Computed values

Na₃O₄V in I4̄2m, neutral v(O) center, under oxygen-rich conditions by r²SCAN+U -> defect formation energy 5.34 eV
Ge₆N₈Sr in Imm2 by HSE -> theoretical band gap 4.18 eV